HSE06 gives Ni at an interstitial site in zinc-blende indium arsenide in F4̄3m (remark: this charge state isn't settled) a Ni–As nearest-neighbour bond length for charge +1 of 2.42 Å. HSE06 predicts that a Ni dopant on a Ga site in CuAu-I AlAs₂Ga (an ordered alloy) has a Ni–As nearest-neighbour bond length for charge 0 of 2.38 Å, an off-center displacement of Ni (charge state 0) of 0.08 Å, a Ni–As nearest-neighbour bond length for charge -1 of 2.39 Å, an off-center displacement of Ni (charge state -1) of 0.11 Å, a Ni–As nearest-neighbour bond length for charge -2 of 2.36 Å and an off-center displacement of Ni (charge state -2) of 0.06 Å.